First-principles data

Task: estimate the PBEsol ΔSCF on r2SCAN+rVV10 geometries result for a Cl atom (bonded to Ti; one of 2 alike) of intact adsorbed TiCl4 on bare GaAs(110) (coverage 0.74 per nm²) (remark: not checked against measurements).
Answer: Cl 2p3/2 XPS chemical shift referenced to the Cl atom bonded to Ti in the free TiCl<sub>4</sub> molecule -2.79 eV

Task: estimate the PBEsol ΔSCF on r2SCAN+rVV10 geometries result for a Cl atom (in CH3Cl2Si; bonded to Si; accepting an H bond from O) of reacted SiMeCl3 (split into CH3Cl2Si (on Hf and O) and Cl (on Hf)) on hydroxylated monoclinic HfO<sub>2</sub>(-111) surface (2.3 terminal OH/nm², 2.3 bridging OH/nm²) (coverage 0.76 per nm²) (remark: not checked against measurements; other products may be lower).
Answer: core-level Cl 2p3/2 binding-energy shift (relative to Cl bonded to Si in gaseous SiMeCl3) -1.11 eV

Task: estimate the RPBE ΔSCF on r2SCAN+rVV10 geometries result for a Cl atom (bonded to Ta of the surface) of the adsorbed product of the step MoO2Cl2 → MoO2Cl* + Cl* on bare cubic TaN(100), distorted (coverage 0.65 per nm²) (remark: not checked against measurements; the thin slab distorts; the surface is metastable, as it has a lower form; the program warned about the relaxation's electronic state; the slab is probably too thin, so it may be 0.4 eV off; the product may have lower forms).
Answer: BE(Cl 2p3/2) + Φ(adsorbate-free surface) − BE(Cl 2p3/2, Cl bonded to Mo in MoO<sub>2</sub>Cl<sub>2</sub> gas) -4.97 eV

Q: What does PBEsol ΔSCF on r2SCAN+rVV10 geometries give for a Cl atom (bonded to 4 Cu of the surface) of reacted HCl (split into Cl (on Cu) and H (on Cu)) on uncovered (100) face of copper (coverage 0.99 per nm²) (remark: not checked against measurements; other products may be lower)?
A: The BE(Cl 2p3/2) + Φ(adsorbate-free surface) − BE(Cl 2p3/2, Cl bonded to H in HCl gas) is -3.97 eV.

Q: What does r2SCAN ΔSCF on r2SCAN+rVV10 geometries give for a Cl atom (bonded to Mo) of intact adsorbed MoCl5 on uncovered (110) face of tantalum (coverage 0.81 per nm²) (remark: not checked against measurements; at best metastable, as a reacted form is lower; a charge-transfer final state, so the main line may lie higher)?
A: The BE(Cl 2p3/2) + Φ(adsorbate-free surface) − BE(Cl 2p3/2, Cl bonded to H in HCl gas) is -5.16 eV and the Cl 2p3/2 BE shift due to final-state effects, referenced to Cl bound to H in HCl vapor (WF of the adsorbate-free surface added to the BE) is -3.77 eV.

Q: What does HSE06 ΔSCF on r2SCAN+rVV10 geometries give for a Cl atom (bonded to La of the surface; accepting 4 H bonds from O) of reacted SiCl4 (split into Cl3Si (on O) and Cl (on La)) on hydroxylated h-La<sub>2</sub>O<sub>3</sub>(0001) with 10.0 OH nm⁻² (coverage 0.83 per nm²) (remark: not checked against measurements; one of several forms of this termination; the surface is metastable, as it has a lower form; other products may be lower; a little less sure, as it converged slowly)?
A: The Cl 2p3/2 XPS chemical shift referenced to the Cl atom bonded to Si in the free SiCl<sub>4</sub> molecule is -5.72 eV.

Q: What does PBEsol ΔSCF on r2SCAN+rVV10 geometries give for a Cl atom (in ClH2Si; bonded to Si) of reacted SiH2Cl2 (split into ClH2Si (on O) and Cl (on Zn)) on hydroxylated wurtzite ZnO(0001) (5.6 bridging OH/nm²) (coverage 0.92 per nm²) (remark: not checked against measurements; the slab has an unscreened polarization field; other products may be lower)?
A: The Cl 2p3/2 XPS chemical shift referenced to the Cl atom bonded to Si in the free SiH<sub>2</sub>Cl<sub>2</sub> molecule is -3.33 eV.

Task: estimate the HSE06 ΔSCF on r2SCAN+rVV10 geometries result for a Cl atom (in Cl4Si2; bonded to Si, and to Al of the surface; one of 2 alike) of reacted Si2Cl6 (split into Cl4Si2 (on Al and N) and 2 × Cl (on Al)) on clean AlN(10-10) (coverage 1.08 per nm²) (remark: not checked against measurements; other products may be lower).
Answer: Cl 2p3/2 XPS chemical shift referenced to the Cl atom bonded to Si in the free Si<sub>2</sub>Cl<sub>6</sub> molecule -0.99 eV

Q: What does PBEsol ΔSCF on r2SCAN+rVV10 geometries give for a Cl atom (bonded to Si, and to Si of the surface; Cl-Si 2.34 Å, Cl-surface Si 2.24 Å) of intact adsorbed SiHCl3 on clean β-Si<sub>3</sub>N<sub>4</sub>(0001) slab (coverage 0.67 per nm²) (remark: not checked against measurements; the surface is metastable, as it has a lower form; at best metastable, as a reacted form is lower)?
A: The Cl 2p3/2 XPS chemical shift referenced to the Cl atom bonded to Si in the free SiHCl<sub>3</sub> molecule is -0.63 eV.

Q: What does PBEsol ΔSCF on r2SCAN+rVV10 geometries give for a Cl atom (in Cl2Ti; bonded to Ti, and to Co of the surface; one of 2 alike) of the adsorbed product of the step TiCl3* → TiCl2* + Cl* (earlier: TiCl4 dissociates at its bond to Cl) on bare Co(0001) (coverage 1.19 per nm²) (remark: not checked against measurements; the product may have lower forms)?
A: The BE(Cl 2p3/2) + Φ(adsorbate-free surface) − BE(Cl 2p3/2, Cl bonded to Ti in TiCl<sub>4</sub> gas) is -2.39 eV.

Q: What does PBEsol ΔSCF on r2SCAN+rVV10 geometries give for a Cl atom (in Cl4W; bonded to W; one of 2 alike) of the adsorbed product of the step WCl5 → WCl4* + Cl* on uncovered (111) face of aluminum (coverage 0.91 per nm²) (remark: not checked against measurements; the product may have lower forms)?
A: The BE(Cl 2p3/2) + Φ(adsorbate-free surface) − BE(Cl 2p3/2, Cl bonded to H in HCl gas) is -4.99 eV.

Q: What does r2SCAN ΔSCF on r2SCAN+rVV10 geometries give for a Cl atom (bonded to Al, and to Ru of the surface; one of 2 alike) of intact adsorbed AlMeCl2 on Ru(0001), with a quarter layer of O in hcp hollows (2×2) (coverage 0.99 per nm²) (remark: not checked against measurements)?
A: The core-level Cl 2p3/2 binding-energy shift (relative to Cl bonded to Al in gaseous AlMeCl2, after adding the adsorbate-free surface's work function) is -1.86 eV, the initial-state part of the Cl 2p3/2 shift (relative to Cl bonded to Al in gaseous AlMeCl2, after adding the adsorbate-free surface's work function) is 0.89 eV and the final-state (screening) part of the Cl 2p3/2 shift (relative to Cl bonded to Al in gaseous AlMeCl2, after adding the adsorbate-free surface's work function) is -2.75 eV.

Q: What does PBEsol ΔSCF on r2SCAN+rVV10 geometries give for a Cl atom (in Cl2P; bonded to P; one of 2 alike) of reacted PCl3 (split into Cl2P (on Ge) and Cl (on Ge)) on bare Ge(100) in the p(2×2) buckled-dimer reconstruction (coverage 0.78 per nm²) (remark: not checked against measurements; other products may be lower; less sure, as electrons probably drifted into a level that the hole pulls down)?
A: The Cl 2p3/2 XPS chemical shift referenced to the Cl atom bonded to P in the free PCl<sub>3</sub> molecule is -2.26 eV.

Task: estimate the RPBE ΔSCF on r2SCAN+rVV10 geometries result for a Cl atom (in Cl2OW; bonded to W) of reacted WOCl4 (split into Cl2OW (on Co and Si), Cl (on Si) and Cl (on Co and Si)) on adsorbate-free (111) surface of CoSi<sub>2</sub> with Si/Co/Si as its top three atomic layers (coverage 0.91 per nm²) (remark: not checked against measurements; other products may be lower).
Answer: BE(Cl 2p3/2) + Φ(adsorbate-free surface) − BE(Cl 2p3/2, Cl bonded to W in WOCl<sub>4</sub> gas) -2.86 eV

Task: estimate the PBEsol ΔSCF on r2SCAN+rVV10 geometries result for a Cl atom (in ClSi; bonded to Si) of reacted SiCl2 (split into ClSi (on W) and Cl (on W)) on uncovered (110) face of tungsten (coverage 0.88 per nm²) (remark: not checked against measurements; other products may be lower).
Answer: BE(Cl 2p3/2) + Φ(adsorbate-free surface) − BE(Cl 2p3/2, Cl bonded to Si in SiCl<sub>2</sub> gas) -2.25 eV

Task: estimate the RPBE ΔSCF on r2SCAN+rVV10 geometries result for a Cl atom (in Cl3Si; bonded to Si, and to Ti of the surface; one of 4 alike) of the adsorbed product of the step Si2Cl6 → SiCl3* + SiCl3* (SiCl3 = trichlorosilyl) on clean TiN(100) (coverage 0.86 per nm²) (remark: not checked against measurements; the product may have lower forms).
Answer: BE(Cl 2p3/2) + Φ(adsorbate-free surface) − BE(Cl 2p3/2, Cl bonded to Si in Si<sub>2</sub>Cl<sub>6</sub> gas) -3.90 eV